At the vdW-DF2 level, LiNaO6Ru2 (C2, no. 5) (remark: doubtful: it includes the strain energy of another functional's geometry) shows a mixing enthalpy with respect to C2/m LiRuO3 and C2/m NaRuO3 of 16.17 meV atom⁻¹.